First-principles data

transition-state theory on r2SCAN+rVV10 gives the reaction HfI4 → HfI3* + I* at a full inhibitor layer of 3-hexyne (bound by hexyne → C6H9* + ½ H2; 3.2 per nm²), less one molecule per cell, on bare Ru(0001) (1.57 nm² cell, gas at 10 Pa) (remark: not checked against measurements; from a constrained structure, not a true saddle; the inhibitors move aside, over an unknown barrier; the rate leaves out the wait in a deeper state, so may be far too fast; the top may be a constrained point on the way into the layer; with estimated vibrations) a log₁₀ of the Arrhenius prefactor for the surface reaction starting from the adsorbed state, in s⁻¹, at 250 °C of 13.4 and a log10 of the forward rate constant from the adsorbed state (s⁻¹) at 250 °C of 9.8.
transition-state theory on r2SCAN+rVV10 gives the reaction N-[C4H8O]* + Hf(OtBu)4 → N-Hf(OtBu)3* + [C4H8O]OtBu* (Hf(OtBu)4 = tetrakis(tert-butoxo)hafnium) at a full inhibitor layer of butanal (bound by butanal → C4H8O*; 0.9 per nm²) on a-Si₃N₄ slab terminated by NH₂ (4.3 nm⁻²) and NH (4.3 nm⁻²) (1.16 nm² supercell, gas pressure 10 Pa) (remark: not checked against measurements; a higher saddle may lie on the way; an unconfirmed saddle; crowded by its periodic images; its edge-sharing tetrahedra may be unusually reactive; one patch of a glass that a learned potential made; the slab has a lower form; with estimated vibrations) a log₁₀ of the Arrhenius prefactor for the surface reaction starting from the adsorbed state, in s⁻¹, at 250 °C of 9.9 and a log10 of the forward rate constant from the adsorbed state (s⁻¹) at 250 °C of -15.2.
transition-state theory on r2SCAN+rVV10 predicts that the reaction Ru(acac)2(CO)2 → Ru(acac)(CO)2* + acac* (Ru(acac)2(CO)2 = bis(acetylacetonato)dicarbonylruthenium) on clean (110) surface of tungsten (1.48 nm² supercell, gas pressure 10 Pa) (remark: this method missed its lab check on sticking probabilities; crowded by its periodic images; the adsorbed molecule has a nearly broken bond; the saddle covers only part of the step) has a log₁₀ of the Arrhenius prefactor for the surface reaction starting from the adsorbed state, in s⁻¹, at 250 °C of 12.4, a log10 of the forward rate constant from the adsorbed state (s⁻¹) at 250 °C of 12.6 and a log10 of the forward rate per site in s⁻¹ at 250 °C, ignoring the reverse reaction of 4.1.
transition-state theory on r2SCAN+rVV10 predicts that the reaction O-H* + HfCp2Cl2 → O-Hf(C5H5)Cl2* + CpH (HfCp2Cl2 = dichlorobis(cyclopentadienyl)hafnium) at a full inhibitor layer of bis(dimethylamino)dimethylsilane (bound by SiMe2(NMe2)2 + H* → SiC4H12N* + C2H7N; 2.1 per nm²) on non-crystalline SiO₂ with 4.1 surface OH groups per square nanometer (1.45 nm² supercell, gas pressure 10 Pa) (remark: not checked against measurements; one patch of a glass that a learned potential made; the slab has a lower form; with estimated vibrations) has a log₁₀ of the Arrhenius prefactor for the surface reaction starting from the adsorbed state, in s⁻¹, at 250 °C of 10.6 and a log10 of the forward rate constant from the adsorbed state (s⁻¹) at 250 °C of -10.9.